Simulation summary

Formula	Space group	Case	Theory	Remark	Result
amorphous InGaZnO4 (cooled at 3 K/ps)	-	In atom (bonded to 6 O; to 5 O without the defect; 2.85 Å from the defect) at interstitial H (charge -1; as a hydroxyl; nearest metals Ga at 2.4 Å, Zn at 2.4 Å, In at 2.5 Å, In at 2.8 Å and Ga at 3.3 Å)	HSE06 on r2SCAN geometries	such values missed their lab check, which had only other elements; a learned potential made the glass; it may ionize in a larger cell; metals trap two of the electrons, and in HSE06 such forms are almost never as stable as charge +1; includes a lasting rearrangement of the glass	quadrupole coupling constant C_Q of ¹¹⁵In -203 MHz
CHCCHCHC on Al/Cu-terminated η2-CuAl(001) (axis setting b < c < a)	-	-	RPBE//rev-vdW-DF2	the same calculation in rev-vdW-DF2 missed its lab check	formation energy referenced to gas-phase CH4 and H2 8.01 eV
m-HfO2	-	Lu_Hf–Cu_i, charge -1, spin 1/2, about C1 symmetry, nucleus: Hf with 7 O at 2.07 to 2.28 Å and 1 Cu at 2.69 Å, 2.69 Å from the atom with the most spin	r2SCAN on HSE06 geometries	hardly checked against measurements for such a metal; this charge is never the stable one; the orbital term is left out, and may be large; the isotropic part lacks core polarization	Hf-177 isotropic HFCC -5.66 MHz; axial part (A∥ − A_iso)/2 of the ¹⁷⁷Hf hyperfine tensor 3.03 MHz
bare C54-phase TiSi2(001)	-	surface Ti atom (bonded to 7 Si, and to F of the adsorbate; level with the adsorbate-free surface's top heavy atom) beside reacted SF4 (split into S (on Si and Ti), 3 × F (on Ti) and F (on Si and Ti)), at a coverage of 0.64/nm²	r2SCAN on r2SCAN+rVV10 geometries	the thin slab distorts; the surface is metastable, as it has a lower form; other products may be lower	ground-state QTAIM charge of Ti 1.29 e; final-state Bader charge of Ti, including the core-hole charge 0.89 e
diamond cubic Si	Fd-3m	I on Si's site, charge +2, 1 unpaired electron	r2SCAN + T-matrix	not checked against measurements; leaves out scattering by the defect's spin or reorientation	lowest resonant phonon-scattering frequency, sharp or broad, from the scattering phase shifts 2.2 THz
amorphous InGaO_x (In/Ga = 1/1)	-	O atom (neighbours In at 2.04 Å (which has 5 O), In at 2.06 Å (6 O), In at 2.10 Å (5 O); 2.69 Å from the defect) at an O vacancy (charge 0; the missing O was bonded to 3 In and 1 Ga; nearest metals In at 1.7 Å, Ga at 1.8 Å, In at 2.2 Å, In at 2.6 Å and Ga at 3.0 Å), 1 eV smearing, energy calibration from the experimental ZnO peak position	r2SCAN with a full core hole	not checked against measurements; a learned potential made the glass	O K-edge absorption intensity at the top of peak 1 of 3 (as a cross section) 0.91 Mb; cross section at the 2nd of 3 maxima in the O K-edge NEXAFS 0.68 Mb; O K-edge NEXAFS cross section at the 3rd of 3 maxima 0.63 Mb
α-cristobalite SiO2(101) slab bearing 4.9 single silanols (≡Si-OH) per square nanometer of surface	-	band of the torsion of OH bonded to Hf (one mode per cell) at the reacting site before the step O-Hf(C5H5)(NMe2)(OH)* + H2O → O-Hf(C5H5)(OH)2* + HNMe2 (earlier: HfCp(NMe2)3 binds at O-H and loses NMe2 as HNMe2, then H2O replaces the grafted group's NMe2 with OH, releasing HNMe2), 1.6 nm² supercell	DFT (PBEsol)	not checked against measurements; less sure, as it couples to atoms that were held	IIR per cell (E ⊥ surface) 15 km/mol
interstitial H near the interface of ZrO2/SiO2 on Si(001)	-	0.7 Å into the amorphous SiO2 from interface 2, the first interface of SiO2 with ZrO2, bonded to 1 O at charge +1, bonded to 1 Si at charge -1	HSE06 hybrid DFT	one site in one model; includes a wider rearrangement of the stack; its depth differs with its charge; this method missed its lab check	E(+1/-1) − EV, with EV of Si 0.38 eV; thermodynamic transition level (+1/-1), energy below the conduction band minimum of Si 0.75 eV; trap energy ET − EV for the +1/-1 transition, with respect to the a-SiO2 valence band 3.90 eV; EC − Et (+1/-1, a-SiO2) 3.57 eV; trap energy ET − EV for the +1/-1 transition, with respect to the a-ZrO2 valence band 3.47 eV; EC − Et (+1/-1, a-ZrO2) 1.60 eV
aqueous-phase scission of the silicon–oxygen bond in SiF3-OSiH3 (a molecular model for SiO2) by H2O2 (whose oxygen–oxygen bond stays intact)	-	plus 3 explicit H2O, etchant conc. 1 M, proceeding associatively	ωB97M-V/C-PCM//B3LYP-D4	this method missed its lab check	Gibbs free energy of association of the separated reactants into the reactant complex at 25 °C 29.4 kJ mol⁻¹; Gibbs free energy of the first transition state (Si-O bond formation) relative to the separated reactants at 25 °C 42.4 kJ mol⁻¹; Gibbs free energy at 25 °C of adduct intermediate Int1 referenced to the infinitely separated reactants 28.8 kJ mol⁻¹; free energy of the hydrogen-transfer transition state TS2 with respect to the isolated reactants at 25 °C 41.6 kJ mol⁻¹; free energy of intermediate 2 (an adduct) with respect to the isolated reactants at 25 °C 33.1 kJ mol⁻¹; ΔG‡ of TS3 for Si–O formation with H transfer at 25 °C, measured from the separated reactants 65.7 kJ mol⁻¹
interstitially incorporated Ta in amorphous Ti38B25N37	-	largest-void insertion with ionic relaxation, mean of the per-site values	RPBE on r2SCAN geometries	not checked against measurements; a learned potential made the glass; the glass settled further at some sites	solution energy referenced to bulk Ta -0.09 eV
amorphous In-Ga-Zn-O (In:Ga:Zn = 2:3:1)	-	Zn atom (bonded to 4 O; 3.46 Å from the defect) at an O vacancy (charge +2; the missing O was bonded to 1 In and 2 Ga; nearest metals Ga at 2.4 Å, In at 2.5 Å, Ga at 3.4 Å, In at 3.4 Å and Ga at 3.4 Å)	HSE06 on r2SCAN geometries	such values missed their lab check; a learned potential made the glass; includes a lasting rearrangement of the glass	QCC C_Q for Zn-67 -27.7 MHz
amorphous In-Ga-Zn-O (In:Ga:Zn = 2:1:3)	-	Zn atom (bonded to 4 O; 3.10 Å from the defect) at an O vacancy (charge 0; the missing O was bonded to 2 In and 2 Zn; nearest metals In at 1.3 Å, Zn at 2.1 Å, In at 2.4 Å, Zn at 3.1 Å and Zn at 3.1 Å)	HSE06 on r2SCAN geometries	such values missed their lab check; a learned potential made the glass	QCC C_Q for Zn-67 15.7 MHz